Simulation summary

DFT (r2SCAN) run on Si(001) surface with 1 Ge, 1 P and 3 H atoms added (configuration 824159) finished: energy relative to the starting structure = -2.97 eV